Calculated properties

| Compound | Space group | Case | Functional | Result |
|---|---|---|---|---|
| rhombohedral In2Ga2AlAs5 | R3m, #160 | - | PBE | lattice constant a 4.185 Å; lattice constant c 51.40 Å |
| orthorhombic TiTaAl2 | Amm2, #38 | neutral tantalum vacancy defect (VTa) (site 3 of 3), 24-atom supercell | vdW-DF | density of states within about 0.4 eV of the Fermi level 0.702 states/eV per atom |
| rhombohedral ordered Cd0.5Zn0.5O | R3m, #160 | - | r2SCAN | volume 14.0 Å³/atom |
| hexagonal NbW3Se8 | P-6m2, #187 | - | LDA | density of states within about 0.4 eV of the Fermi level 0.243 states/eV per atom |
| rhombohedral ordered Ge0.2Si0.8 | R3m, #160 | neutral silicon vacancy defect (VSi) (site 7 of 8), in the germanium-rich limit, using a cell of 30 atoms | MACE-MPA-0 (machine-learned potential) | defect formation energy 2.72 eV |
| InOCl | Pmmn | sheet, 1 layer | HSE06 | computed band gap 4.14 eV |
| YIn2Cu3O6 | C2/m | (010) surface, 10.1 Å film | PBE | computed smallest direct gap 0.775 eV |
| orthorhombic YTlBr4(010) surface | Cmmm, #65 | 5.2 Å thick layer | HSE06@PBE | ionization energy 7.05 eV |
| orthorhombic HfTiGe2Si2(110) surface | F222, #22 | 6.5 Å thick layer | optB88-vdW | density of states within about 0.2 eV of the Fermi level 0.471 states/eV per atom |
| hexagonal Pd6GeSi2 | P-62m, #189 | - | optB88-vdW | density of states within about 0.2 eV of the Fermi level 0.234 states/eV per atom |
| orthorhombic Ta2O5 (ditantalum pentoxide) | Cmmm, #65 | neutral oxygen vacancy defect (VO) (site 3 of 3), 28-atom supercell | PBE | mean outward shift of the defect site's first shell of neighbours -0.213 Å; largest shift of a host atom 0.214 Å |
| tetragonal BaCdSbF(100) surface | P4/nmm, #129 | 9.3 Å thick layer | HSE06@PBE | computed band gap 1.28 eV |